Simulation summary

Formula & Space group & Functional & Remark & net spin moment [Bohr magnetons per atom] \\
\hline
TiSnO3 & P21/c, #14 & HSE & - & 0.00 \\
KBe4P3 & Cmcm, #63 & r²SCAN & - & 0.00 \\
Pb2TiO4 & P42/mbc, #135 & r²SCAN & - & 0.00 \\
CuMg11Ni12O24 & P-1, #2 & r2SCAN+U & - & 0.00 \\
Ti6InGa & Fm-3m & r²SCAN & the magnetic order is undecided & 0.00 \\
Hf5Te2 & I4/mmm, #139 & r2SCAN+rVV10 & - & 0.00 \\
Sr2RuO4 & Pbam & r²SCAN & - & 0.00 \\
ScZr2HgB5 & P-3m1, #164 & r²SCAN & - & 0.00 \\
Al4Si13C15PN3 & P3, #143 & r²SCAN & - & 0.00 \\
Ba4Ge3O10 & C2 & r²SCAN & - & 0.00 \\
pyrite-type SiN2 & - & r²SCAN & - & 0.00 \\
ZrTaN3 & Pnma & HSE & - & 0.00 \\
W2NiOsB2 & Pmn21, #31 & r²SCAN & - & 0.00 \\
Cs5Mo4AsO16 & P1, #1 & r²SCAN & - & 0.00 \\
B4AsP3 & I-42m, #121 & r2SCAN+rVV10 & - & 0.00 \\
BaLaFeTiO6 & Pma2, #28 & HSE & - & 0.00 \\